Crystal  Space group  Method  Theoretical band gap E$_{g}$ [eV]
PtSTe  F$\bar{4}$3m  DFT-LDA  0.6